Calculated properties

When SrLiSb in P6_3/mmc, #194 is calculated with HSE06, the bulk modulus B_0 is 35 GPa.